Computed values

Li₂O₄W (P2₁/c), window: 700 1400 / DFT-r2SCAN / scattering efficiency S of the strongest band at Raman shifts from 700 to 1400 cm⁻¹ 371.9 10⁻⁹ per cm and steradian / differential Raman cross-section per unit volume summed over all non-LO lines between 700 and 1400 cm⁻¹ 790.7 10⁻⁹ per cm and steradian / integrated intensity of the strongest Raman peak between 700 and 1400 cm⁻¹ relative to the whole spectrum 27 % / highest Γ-point phonon frequency without LO–TO splitting 857 cm-1